DFT results

RPBE on r2SCAN geometries run on initially bare Si(100), with buckled dimers (p(2×2)), then modified (added HBr: 3.4 per nm²), recoil ejection of Br from the surface, kick along the outward normal to the Br atom, which has 1 Br-Si bond to the surface and is outermost, 1.18 nm² cell at 0 K (remark: the same calculation in r2SCAN missed its lab check on differences between elements' cohesive energies) finished: frozen-geometry removal energy E_rem of neutral Br = 3.33 eV
r²SCAN run on F-modified Cu(111) (1.5 F nm⁻² added to the bare surface), recoil ejection of F from the surface, outermost surface F, 3-fold coordinated to Cu, kicked straight out along the normal, lateral cell area 0.66 nm², 0 K (remark: this method missed its lab check on differences between elements' cohesive energies) finished: frozen-geometry removal energy E_rem of neutral F = 4.15 eV
HSE06 on r2SCAN geometries run on initially bare α-quartz SiO2(0001), closed by siloxane bridges, then modified (added HF: 0.7 per nm²), recoil ejection of F from the surface, kick along the outward normal to the F atom, which has 1 F-Si bond to the surface and is outermost, 1.44 nm² cell at 0 K (remark: not checked against measurements) finished: frozen-geometry removal energy E_rem of neutral F = 6.92 eV
RPBE on r2SCAN geometries run on initially bare W(110), then modified (added F: 1.2 per nm²), recoil ejection of F from the surface, kick along the outward normal to the F atom, which has 2 F-W bonds to the surface and is outermost, 0.85 nm² cell at 0 K (remark: the same calculation in r2SCAN missed its lab check on differences between elements' cohesive energies) finished: frozen-geometry removal energy E_rem of neutral F = 4.71 eV
r2SCAN+rVV10 on r2SCAN geometries run on H-terminated Si0.5Ge0.5(100)-(2×1) (one H per dimer atom) after addition of 0.8 HF per nm², recoil ejection of SiHF from the surface, center-of-mass impulse on SiHF along the outward normal, with its Si atom 1.47 Å below the highest atom and 2 Si-Si bonds to the substrate, cell area 1.22 nm², T = 0 K (remark: not checked against measurements) finished: unrelaxed binding energy of SiHF (cost of removal as a neutral unit, all atoms fixed) = 4.75 eV
RPBE on r2SCAN geometries run on (0001) surface of β-Si3N4 bearing 6.0 OH and 6.0 NH per nm², recoil ejection of OH from the surface, kick along the outward normal to the group OH as a whole, which has 1 O-Si bond to the surface and whose O is outermost, 1.50 nm² cell at 0 K (remark: not checked against measurements) finished: unrelaxed binding energy of OH (cost of removal as a neutral unit, all atoms fixed) = 5.45 eV
PBEsol on r2SCAN geometries run on bare zinc-blende ZnS(110), recoil ejection of S from the surface, S atom 0.01 Å below the topmost atom, with 3 S-Zn bonds to the surface, recoil along the outward surface normal, 1.22 nm² cell, 0 K (remark: not checked against measurements) finished: frozen-geometry removal energy E_rem of neutral S = 6.88 eV
PBEsol on r2SCAN geometries run on Cl-modified Al(111) (4.8 Cl nm⁻² added to the bare surface), recoil ejection of Cl from the surface, Cl recoil perpendicular to and away from the surface, outermost site, 1 Cl–Al surface bond, cell area 0.83 nm², 0 K (remark: the same calculation in r2SCAN missed its lab check on differences between elements' cohesive energies) finished: frozen-geometry removal energy E_rem of neutral Cl = 5.18 eV
RPBE on r2SCAN geometries run on Cl-modified Mo(110) (3.6 Cl nm⁻² added to the bare surface), recoil ejection of Cl from the surface, outermost surface Cl, 3-fold coordinated to Mo, kicked straight out along the normal, lateral cell area 0.84 nm², 0 K (remark: the same calculation in r2SCAN missed its lab check on differences between elements' cohesive energies) finished: frozen-geometry removal energy E_rem of neutral Cl = 3.97 eV
r2SCAN+rVV10 on r2SCAN geometries run on initially adsorbate-free TiN(100) slab with F added at an areal density of 11.2 nm⁻², recoil ejection of F from the surface, F recoil perpendicular to and away from the surface, outermost site, 1 F–Ti surface bond, cell area 0.71 nm², 0 K (remark: not checked against measurements) finished: frozen-geometry removal energy E_rem of neutral F = 5.68 eV
r²SCAN run on hydroxylated monoclinic HfO2(-111), with 2.3 terminal OH and 2.3 bridging OH per nm², recoil ejection of OH from the surface, entire OH fragment knocked perpendicularly away from the surface, initially held by 1 O–Hf bond with its O atom 0.57 Å lower than the highest atom, lateral cell area 1.31 nm², 0 K (remark: not checked against measurements) finished: unrelaxed binding energy of OH (cost of removal as a neutral unit, all atoms fixed) = 5.96 eV
PBEsol on r2SCAN geometries run on bare GaN(10-10), recoil ejection of N from the surface, kick 50° from the outward normal at a random open azimuth to the N atom, which has 3 N-Ga bonds to the surface and is outermost, 0.99 nm² cell at 0 K (remark: not checked against measurements) finished: frozen-geometry removal energy E_rem of neutral N = 7.40 eV